Simulation summary

HSE06 predicts that SnZn2AuSr (space group Imm2) has a density of states within about 0.2 eV of the Fermi level of 0.387 states/eV per atom.
rVV10 gives Sn2Zn2S2TeSe (space group Pm) a hole mass (harmonic mean over directions) of 0.238 m_e.
HSE06 predicts that ZrKAsO5 (space group C2/c) has a calculated smallest direct gap of 4.968 eV.
SevenNet-l3i5 (machine-learned potential) predicts that PdNiGaAl (space group P4mm) (remark: doubtful: it relaxed to a cell whose proportions differ from the given one's by over 8%) has an elastic constant C44 of 39.09 GPa, a Poisson's ratio (Hill average) of 0.409, a longitudinal speed of sound in a polycrystal of 4.716 km/s, a transverse speed of sound in a polycrystal of 1.854 km/s and an elastic Debye temperature of 261.9 K.
PBEsol predicts that PbRhTiLi (space group F-43m) has a lowest optical phonon at the zone centre (negative if imaginary) of 164.6 cm⁻¹, a mean electronic relative permittivity of 22.76, a long-wavelength refractive index (mean over directions) of 4.770 and a birefringence (extraordinary less ordinary index) of 0.000.
r2SCAN predicts that NaGaBr3 (space group C2/m) has a formation energy of -1.36 eV per atom.
PET-OMAD-S (machine-learned potential) gives Al2PBi (space group I-42d) a volume of 25.3 Å³ per atom.
HSE06+BSE gives BaMgS2O8 (space group P-3m1) a binding energy of the lowest direct exciton of 1.122 eV and a refractive index at 589 nm with excitons of 1.653.
r2SCAN gives calcium peroxide (CaO2) (space group Cmcm) (lattice fixed to that of SrO2) a calculated smallest direct gap of 3.194 eV.
HSE06 gives SnGe (space group P63mc) (+1% uniaxial strain along [0001]) a calculated band gap of 0.00 eV.
PBEsol predicts that GaAgSc (space group P-6m2) has a resistivity times mean free path, ρλ (mean over directions) of 10.02 10⁻¹⁶ Ω m², a resistivity times mean free path, ρλ (in the basal plane) of 15.10 10⁻¹⁶ Ω m², a resistivity times mean free path, ρλ (along c) of 5.987 10⁻¹⁶ Ω m², a Poisson's ratio (Hill average) of 0.275, a longitudinal speed of sound in a polycrystal of 4.886 km/s and a transverse speed of sound in a polycrystal of 2.724 km/s.
r2SCAN gives Y2Ag2TeSSe2 (space group Cm) (remark: doubtful) a mean electronic relative permittivity of 8.208 and a long-wavelength refractive index (mean over directions) of 2.865.